DFT results

RPBE on rescaled r2SCAN geometries run on hafnium nitride [Fm-3m, No. 225], I trapped at a vacancy of N, I coordination: 6 Hf + 12 N (remark: not checked against measurements; the lowest interstitial has a host atom off its site, which may take a high barrier to reach; the small cell strains the interstitial, raising its energy; the small cell strains the trapped impurity, raising its energy) finished: interstitial I–vacancy binding energy without zero-point correction (positive = attractive) = 5.27 eV, I–vacancy binding energy (relative to interstitial I, positive for attraction, with r2SCAN ZPE correction) = 5.27 eV
r2SCAN+rVV10 on rescaled r2SCAN geometries run on titanium disilicide [Cmcm, No. 63], I trapped at a vacancy of Si, most favorable of the nonequivalent Si sites, I surrounded by 4 Ti and 8 Si atoms (remark: not checked against measurements; the lowest interstitial has a host atom off its site, which may take a high barrier to reach; the small cell strains the interstitial, raising its energy; includes the vacancy's move to another kind of site) finished: interstitial I–vacancy binding energy without zero-point correction (positive = attractive) = 5.32 eV, I–vacancy binding energy (relative to interstitial I, positive for attraction, with r2SCAN ZPE correction) = 5.31 eV